{"formula": "reaction Cu(cod)* → Cu* + cod* on Al-terminated θ-CuAl2(001)", "case": "cod: 1,5-cyclooctadiene", "xc": "optB88-vdW//rev-vdW-DF2", "remark": "the same calculation in rev-vdW-DF2 missed its lab check; the saddle has no imaginary mode on a rigid slab; the surface itself rearranges", "activation energy (Ea) relative to the adsorbed reactant state [eV]": 0.53}
{"formula": "HfSiO4 on (001) silicon", "case": "mean line of the regular O atoms inside the amorphous HfSiO4 in a stack", "xc": "HSE06 ΔSCF", "remark": "one small model of the interface", "E_VBM(Si) − ECL(O 1s), calibrated to one experimental line [eV]": 531.21}
{"formula": "reaction Ti(N(CH3)2)4* + H* → Ti(N(CH3)2)3* + HN(CH3)2* on Al-terminated γ-TiAl(110)", "xc": "RPBE//rev-vdW-DF2", "remark": "a lower path, on which other bonds change too, may exist", "barrier height from the separately adsorbed reactants [eV]": 1.64}
{"formula": "abstraction AlCl3(g) + H(g) → AlCl2(g) + HCl(g)", "xc": "ωB97M-V//ωB97X-D3(BJ)", "Eckart κ(T) for the highest transition state at T = 100 °C": 1.3, "Eckart κ(T) for the highest transition state at T = 200 °C": 1.2, "Eckart κ(T) for the highest transition state at T = 300 °C": 1.1, "Eckart κ(T) for the highest transition state at T = 400 °C": 1.1}
{"formula": "4H-SiC", "sg": "P63mc", "case": "interstitial W, 4H polytype, neutral, 1e20 defects/cm³", "xc": "HSE06 (partly with r2SCAN force constants) + T-matrix and Boltzmann transport", "remark": "the same calculation in r2SCAN missed its lab check; from a small supercell, whose images affect the defect strongly", "average inverse phonon lifetime due to defects at 2 THz [ns⁻¹]": 4.3, "average inverse phonon lifetime due to defects at 3 THz [ns⁻¹]": 36, "average inverse phonon lifetime due to defects at 4 THz [ns⁻¹]": 300, "average inverse phonon lifetime due to defects at 6 THz [ns⁻¹]": 350, "average inverse phonon lifetime due to defects at 8 THz [ns⁻¹]": 190, "average inverse phonon lifetime due to defects at 12 THz [ns⁻¹]": 200}
{"formula": "zinc-blende GaP", "sg": "F-43m", "case": "interstitial Mo", "xc": "r2SCAN with HSE06 band edges", "remark": "a lower state may be missing", "maximum stable charge state [e]": 2, "lowest thermodynamically stable charge state [e]": 0.00}
{"formula": "zinc selenide", "sg": "F-43m, no. 216", "case": "shear displacement of 1/2[1-10] across the (111) slip plane, shuffle set, free-hole concentration of 10×10²⁰ cm⁻³", "xc": "PBEsol on r2SCAN geometries", "remark": "not checked against measurements", "unstable stacking energy, atoms relaxed only perpendicular to the fault plane [mJ/m²]": 777}
{"formula": "InGaZnO4 (amorphous, quench rate = 3 K/ps)", "case": "Zn atom (bonded to 4 O; 2.72 Å from the defect) at an O vacancy holding one H (charge -1; as H on metal; the missing O was bonded to 1 In, 1 Ga and 2 Zn; nearest metals Ga at 1.2 Å, Ga at 1.7 Å, Ga at 2.8 Å, Zn at 3.0 Å and In at 3.3 Å)", "xc": "r2SCAN", "remark": "such values missed their lab check; a learned potential made the glass; it may ionize in a larger cell; metals trap two of the electrons, and in HSE06 such forms are almost never as stable as charge +1; the sign means little, as η is near 1", "QCC C_Q for Zn-67 [MHz]": 19.5, "asymmetry ηQ of the quadrupole coupling tensor": 0.94}
{"formula": "gas-phase conversion of PtCl2(CO)2 to Pt(SiHCl2)Cl(CO)2 via silylation by SiH2Cl2 with release of HCl", "xc": "ωB97X-D3(BJ)", "molar entropy of the transition structure for elementary step 1 of 2 on the singlet PES relative to the separated reactants (298 K, 1 bar) [J/(mol K)]": -168.1, "ΔZPVE (TS minus isolated reactants, singlet PES, step 1 of 2) [kJ mol⁻¹]": -0.1}
{"formula": "diamond cubic silicon", "case": "arsenic–platinum defect pair (As_{Si}–Pt_{Si}), charge -1, spin 1, about C3v symmetry, nucleus: Pt with 3 Si at 2.31 Å and 1 As at 2.42 Å, part of the defect and with the most spin", "xc": "HSE06", "remark": "transition-metal guests' couplings missed their lab check; the ground state is unsure; sensitive to the k-mesh; the orbital term is left out, and may be large", "anisotropic ¹⁹⁵Pt hyperfine coupling constant b (A∥ = a + 2b) [MHz]": -143}
{"formula": "the gas-phase dissociative ionization e⁻ + BO → B + O⁺ + 2 e⁻", "xc": "r2SCAN-D4//ωB97X-D3(BJ)", "remark": "not checked against measurements", "minimum energy thermochemically required for the reaction at 0 K [eV]": 22.26}
{"formula": "the reaction NH3* + O* → NH2* + OH* on Ir(211)", "xc": "rev-vdW-DF2", "remark": "not checked against measurements", "reaction energy relative to isolated adsorbed species, without coadsorbate interactions [eV]": -0.32}
{"formula": "rearranged form of amorphous Si3N4 with NH2 and NH", "case": "one impact of a neutral 50 eV Ar atom, incident along the normal, on a line that passes 1.12 Å from N 4.2 Å below the top and 0.41 Å from Si 5.2 Å below the top, slab at 0 K, depths below the host's highest atom, negative above it", "xc": "r2SCAN molecular dynamics", "remark": "one trajectory, not a mean; a learned potential made the glass", "kinetic energy (KE) of the substrate atoms at a simulation time of 0.8 fs [eV]": 0.00, "kinetic energy (KE) of the substrate atoms at a simulation time of 5 fs [eV]": 0.00, "kinetic energy (KE) of the substrate atoms at a simulation time of 9.2 fs [eV]": 0.01, "kinetic energy (KE) of the substrate atoms at a simulation time of 13.4 fs [eV]": 0.04, "kinetic energy (KE) of the substrate atoms at a simulation time of 17.6 fs [eV]": 0.09, "kinetic energy (KE) of the substrate atoms at a simulation time of 21.9 fs [eV]": 0.12}
{"formula": "hexafluorobutadiene adsorbed on bare Mo(110)", "case": "coverage 0.89 per nm², reacted: split into C4F4 (on Mo) and 2 × F (on Mo), 2 C-F bonds opened", "xc": "rev-vdW-DF2", "remark": "the same calculation in r2SCAN+rVV10 missed its lab check; other products may be lower", "ΔE_ads, reactive, from the gas phase (exothermic < 0) [eV]": -7.02}
{"formula": "cluster of 6 Cu atoms on the 2×1-reconstructed Ge(100) surface with one H adsorbed on each dimer atom", "case": "putative global minimum, unreacted with the surface", "xc": "rev-vdW-DF2", "remark": "the same calculation in r2SCAN+rVV10 missed its lab check; a larger cell may hold a lower, longer shape; rests on an intact structure that is metastable against reacting with the surface", "energy per atom relative to the bulk metal [eV]": 1.11, "cluster binding energy per atom with respect to atoms in vacuum (> 0 if bound) [eV]": 2.49, "energy cost of dividing into two surface-bound clusters with 4 and 2 atoms [eV]": 1.33, "energy cost of dividing into two surface-bound clusters with 3 and 3 atoms [eV]": 1.38}
{"formula": "W native oxide, modeled as a-WO3 with 4.1 OH/nm²", "case": "reaction Hacac → acac* + H* (by O-H scission; Hacac = acetylacetone (enol)), 1.46 nm² of surface per supercell", "xc": "rev-vdW-DF2//r2SCAN+rVV10", "remark": "r2SCAN+rVV10 missed its lab check on barriers; from a constrained structure, not a true saddle; one patch of a glass that a learned potential made", "barrier height measured from the adsorbed state [eV]": 0.65, "transition-state level, with the zero of energy at the separated reactants [eV]": -0.27}
{"formula": "clean AlN(10-10) slab", "case": "surface N atom (bonded to 4 Al; 0.1 Å below the adsorbate-free surface's top heavy atom) beside reacted CF2 (split into CF (on Al and N) and F (on Al)), surface concentration Γ = 1.08 nm⁻²", "xc": "PBEsol ΔSCF on r2SCAN+rVV10 geometries", "remark": "its lab check passed, but had no case like this; other products may be lower", "N 1s BE (vs. E_vac of the adsorbate-free surface, one-point calibration to experiment) [eV]": 401.30, "binding energy offset of the nitrogen 1s photoemission peak from the substrate's own peak [eV]": -0.05}
{"formula": "amorphous-phase SiO2, θ(F) = 4.1 nm⁻²", "case": "ligand transfer F* + Si(CH3)4 → CH3* + SiF(CH3)3, which hands CH3 to a top Si atom (originally bonded to 3 O and 1 F), periodic surface cell, 1.45 nm² in area", "xc": "r2SCAN+rVV10", "remark": "one patch of a glass that a learned potential made", "zero-point correction to the activation barrier from the adsorbed state [eV]": -0.02, "zero-point energy correction to the transition-state energy, relative to the separated reactants [eV]": -0.02, "ZPE contribution to the adsorption energy of the unreacted adsorbed state [eV]": 0, "ZPVE correction to ΔE_rxn (separated products relative to separated reactants) [eV]": 0.00}
{"formula": "ferroelectric o-phase (Pca21) ZrO2 (001) layer between two grounded Ru (0001) contacts", "case": "hcp ruthenium constrained to the film's in-plane cell, film 8 cationic layers thick, one domain, sharp interfaces, polarization defined against the cubic fluorite parent", "xc": "PBEsol on r2SCAN+rVV10 geometries", "remark": "the same calculation in r2SCAN+rVV10 missed its lab check; the electrode is strained by up to 5.5%; includes any change in the interface's bonding", "Φn(P away from electrode) − Φn(P toward electrode) [eV]": -0.17}
{"formula": "ferroelectric o-phase (Pca21) Hf0.5Zr0.5O2 (001) layer between two grounded Ti-terminated TiN (111) contacts", "case": "8 cation planes thick, ordered alloy, rock-salt TiN strained to fit the film, abrupt single-domain model, polarization counted from cubic fluorite, with 1/6 O removed for each outermost cation at its top interface, polarized away from the top interface", "xc": "spin-polarized r2SCAN+rVV10 on geometries relaxed without spin", "remark": "not checked against measurements; the film became distorted at an interface; the reference film became distorted at an interface; includes any change in the interface's reconstruction", "energy relative to the stoichiometric interface (O2 reference at 0 K, uncorrected) [eV per O removed]": 5.96}
{"formula": "alpha-aluminum oxide", "sg": "R-3c, no. 167", "case": "antimony-on-aluminum substitution (Sb_{Al}), charge-state-specific ground-state geometry", "xc": "DD-r2SCAN", "remark": "not checked against measurements", "algebraically smallest eigenvalue of Pij, the elastic dipole tensor, in the +2 charge state with EF at the valence-band edge (positive if the crystal expands) [eV]": 10.0, "middle eigenvalue of the elastic dipole tensor, charge state +2, EF at the valence band maximum (positive for lattice expansion) [eV]": 10.0, "largest principal value of the elastic dipole tensor in charge state +2 with the Fermi level at the VBM (positive for lattice expansion) [eV]": 25.5}
{"formula": "reaction Ru(acac)2(CO)2(g) + 3/2 CH3OH(g) → Ru(s) + Hacac(g) + 3 CH3CHO(g) + 5/2 CO(g)", "case": "Hacac: acetylacetone (enol), acac: acetylacetonate", "xc": "optB88-vdW//rev-vdW-DF2", "remark": "this method missed its lab check, putting depositions too far uphill", "ΔE_elec of reaction [eV]": 3.76, "Gibbs free energy of reaction at 200 °C and 1 bar partial pressure of each gas [eV]": 0.18, "Gibbs free energy of reaction at 300 °C and 1 bar partial pressure of each gas [eV]": -0.48, "Gibbs free energy of reaction at 400 °C and 1 bar partial pressure of each gas [eV]": -1.13}
{"formula": "Cu3Au-type HfIr3", "case": "relaxed using the r2SCAN functional", "xc": "r2SCAN + Boltzmann transport with a constant relaxation time", "remark": "this method missed its lab check on Hall coefficients for a constant mean free path", "ordinary RH (295 K, B → 0) [×10⁻¹⁰ m³/C]": 2.12}
{"formula": "gaseous Co(NH2)(CO)2", "xc": "PBE0-D3(BJ)//ωB97X-D3(BJ)", "remark": "the singlet is spin-contaminated, so the true gap may be twice this; a ground state's spin is unsure", "relative energy of the singlet (triplet taken as zero) [kJ mol⁻¹]": 19.1}